Task: estimate the HSE result for NiZnAl intermetallic (#131) (lattice parameters set to NiZnGa values).
Answer: density of states within about 0.2 eV of the Fermi level 0.281 states/eV per atom and largest spin moment on one atom 0.029 μB

Q: What does r2SCAN-L give for Ga3BN3As (#156)?
A: The density of states within about 0.2 eV of the Fermi level is 0.125 states/eV per atom.

Q: What does CHGNet 0.3.0 (machine-learned potential) give for Cd3PBrI2 (#6) (uniaxial strain ∥ [010]: +0.75%)?
A: The volume is 37.5 Å³ per atom.

Q: What does optB88-vdW give for In2Al3As4P (#160) (remark: doubtful: it includes the strain energy of another functional's geometry)?
A: The formation energy is -0.41 eV per atom.

Q: What does LAK give for TaNbWCu3 intermetallic (#6) (remark: doubtful: it includes the strain energy of another functional's geometry)?
A: The formation energy is 0.26 eV per atom.

Q: What does HSE give for SrCaAuP (strontium calcium gold phosphide) (#216)?
A: The computed band gap is 0.80 eV.

Task: estimate the GGA-PBEsol result for RbMgTlF4 (rubidium magnesium thallium fluoride) (#107) (lattice parameters set to KMgTlF4 values).
Answer: computed band gap 4.05 eV

Q: What does GGA-PBEsol give for TiNi2P2 (titanium nickel phosphide) (#139)?
A: The volume is 12.0 Å³ per atom.

Task: estimate the GGA-PBEsol result for InAlB2N4 (#121).
Answer: elastic Debye temperature 839.3 K

Task: estimate the GGA-PBEsol result for Ba2MgCdAu4Zn2 (#21).
Answer: volume 23.3 Å³ per atom

Q: What does HSE give for Zr6HfAl (P-6m2)?
A: The computed band gap is 0.00 eV.

Task: estimate the PET-OMat-S (machine-learned potential) result for SrAg2S2 (I41/amd).
Answer: bulk modulus 38 GPa

Q: What does MEAM (force field) give for CoPt8 (I4/mmm) (remark: without LO-TO splitting)?
A: The highest zone-center phonon is 184 cm⁻¹.

Task: estimate the vdW-DF-C09 result for LaPtAu2 (I4/mmm).
Answer: computed band gap 0.00 eV

Q: What does CAM-B3LYP give for ZnHg4SSeTe3 (#8)?
A: The volume is 30.8 Å³ per atom.

Q: What does rev-vdW-DF2 give for Mg2CdZnO4 (magnesium cadmium zinc oxide) (#121) (+1.6% (001) biaxial strain)?
A: The energy relative to the unstrained cell is 1.509 meV/atom and the mean in-plane stress, positive in tension is 1.157 GPa.